Simulation summary

bare monoclinic ZrO2(-111), O atom (bonded to N, and to Zr of the surface) of intact adsorbed N2O, coverage 0.75 per nm² by r²SCAN ΔSCF on r²SCAN+rVV10 geometries (remark: not checked against measurements) => initial-state component of the O 1s binding energy shift with respect to O bound to N in gaseous N2O 0.86 eV
hydroxylated hexagonal La2O3(0001), with 10.0 OH per nm², O atom (in C6H17HfN2O; bonded to H and Hf, and to La of the surface; accepting an H bond from O) of the adsorbed product of the step O-Hf(NEtMe)3* + H2O → O-Hf(NEtMe)2(OH)* + HNEtMe (earlier: Hf(NEtMe)4 binds at O-H and loses NEtMe as HNEtMe), coverage 0.83 per nm² by r²SCAN ΔSCF on r²SCAN+rVV10 geometries (remark: not checked against measurements; one of several forms of this termination; the surface is metastable, as it has a lower form; the product may have lower forms) => initial-state O 1s chemical shift referenced to O bonded to 2 H atoms in the free H2O molecule -1.82 eV
α-cristobalite SiO2(101) with 4.9 single silanols per nm², O atom (in C8H24N4O3Ta; bonded to C, O and Ta) of the adsorbed product of the step O-Ta(NMe2)4* + O3 → O-Ta(NMe2)3(NMeCH2-OOOH)* (earlier: Ta(NMe2)5 binds at O-H and loses NMe2 as HNMe2), coverage 0.61 per nm² by r²SCAN ΔSCF on r²SCAN+rVV10 geometries (remark: its lab check passed, but had no case like this; the product may have lower forms) => O 1s BE shift from the substrate line (initial-state part only) 1.92 eV
hydroxylated (001) surface of anatase TiO2 with 4.7 terminal OH groups per nm², O atom (bonded to Mo) of intact adsorbed MoOCl4, coverage 0.78 per nm² by r²SCAN ΔSCF on r²SCAN+rVV10 geometries (remark: not checked against measurements; the real surface's full reconstruction is left out) => initial-state component of the O 1s binding energy shift with respect to O bound to Mo in gaseous MoOCl4 -0.36 eV
clean m-HfO2(-111), O atom (in C12H10Co2O6; bonded to C; one of 3 alike) of reacted dicobalt hexacarbonyl tert-butylacetylene (rearranged), coverage 0.76 per nm² by r²SCAN ΔSCF on r²SCAN+rVV10 geometries (remark: its lab check passed, but had no case like this; other products may be lower) => O 1s BE shift from the substrate line (initial-state part only) 3.20 eV
Si4O5N2 on Si(001), O atom (bonded to 2 Si at 1.62 to 1.64 Å with an angle of 167°; 5.4 Å from the defect's centre; 0.5 Å into the amorphous Si4O5N2 from the interface) at an N vacancy (charge 0; spin moment 1 μB; 1.6 Å into the amorphous Si4O5N2 from the interface) in a stack by PBEsol ΔSCF on HSE06 geometries (remark: atoms' shifts narrowly missed their lab check; one small model of the interface; the carrier is trapped on other atoms nearby) => O 1s binding energy shift due to initial-state effects, relative to the line averaged over the interior of the amorphous Si4O5N2 before the defect is introduced -0.06 eV, ΔBE(O 1s), final-state component, w.r.t. avg. BE inside defect-free a-Si4O5N2 -0.87 eV